Computed values

r²SCAN predicts that PdIn [P213] has a mean net atomic charge of Pd from Bader analysis of -0.58 e and a mean net atomic charge of In from Bader analysis of 0.58 e. r2SCAN+U predicts that Cs2Cu(CO3)2 [Fdd2] has a mean net atomic charge of Cs from Bader analysis of 0.90 e, a mean net atomic charge of Cu from Bader analysis of 1.23 e, a mean net atomic charge of C from Bader analysis of 2.34 e and a mean net atomic charge of O from Bader analysis of -1.29 e. r²SCAN predicts that Y8In [I4/mmm] has a mean net atomic charge of Y from Bader analysis of 0.25 e and a mean net atomic charge of In from Bader analysis of -1.99 e. r2SCAN+rVV10 predicts that C6H18ClN3O7S [P31c] has a mean net atomic charge of C from Bader analysis of 0.43 e, a mean net atomic charge of H from Bader analysis of 0.38 e, a mean net atomic charge of O from Bader analysis of -1.32 e, a mean net atomic charge of N from Bader analysis of -1.17 e, a mean net atomic charge of S from Bader analysis of 4.05 e and a mean net atomic charge of Cl from Bader analysis of -0.75 e. r²SCAN gives La3Mg3Ru2 [C2/m] a mean net atomic charge of La from Bader analysis of 0.94 e, a mean net atomic charge of Mg from Bader analysis of 0.45 e and a mean net atomic charge of Ru from Bader analysis of -2.08 e. r2SCAN+rVV10 gives TlSbCl6 [C2/c] a mean net atomic charge of Tl from Bader analysis of 0.82 e, a mean net atomic charge of Sb from Bader analysis of 2.35 e and a mean net atomic charge of Cl from Bader analysis of -0.53 e. r2SCAN+rVV10 predicts that Na3GdCl6 [R3] has a mean net atomic charge of Na from Bader analysis of 0.89 e, a mean net atomic charge of Gd from Bader analysis of 2.11 e and a mean net atomic charge of Cl from Bader analysis of -0.79 e. r²SCAN predicts that HfRhSn [P-62c] has a mean net atomic charge of Hf from Bader analysis of 1.65 e, a mean net atomic charge of Rh from Bader analysis of -1.53 e and a mean net atomic charge of Sn from Bader analysis of -0.12 e. r2SCAN+rVV10 gives CsBiZnTe3 [Cmcm] a mean net atomic charge of Cs from Bader analysis of 0.78 e, a mean net atomic charge of Bi from Bader analysis of 0.89 e, a mean net atomic charge of Zn from Bader analysis of 0.55 e and a mean net atomic charge of Te from Bader analysis of -0.74 e. r²SCAN predicts that Cu4HgF12 [Immm] has a mean net atomic charge of Cu from Bader analysis of 1.64 e, a mean net atomic charge of Hg from Bader analysis of 1.36 e and a mean net atomic charge of F from Bader analysis of -0.66 e. r²SCAN predicts that Nb5Ga [Cmmm] has a mean net atomic charge of Nb from Bader analysis of 0.17 e and a mean net atomic charge of Ga from Bader analysis of -0.85 e. r²SCAN predicts that Na3LaU2N6 [C2/m] has a mean net atomic charge of Na from Bader analysis of 0.84 e, a mean net atomic charge of La from Bader analysis of 1.86 e, a mean net atomic charge of U from Bader analysis of 2.46 e and a mean net atomic charge of N from Bader analysis of -1.55 e.